First-principles data

## Ag2InSbSe4 (I-4m2, tetragonal), ε_biax = -0.5% in the (001) plane
CHGNet 0.3.0 (machine-learned potential) results
volume: 23.8 Å³/atom

## CeCoSb2 (P4/nmm), -0.8% biaxial strain in the (110) plane
DFT-PBEsol results
volume: 21.5 Å³/atom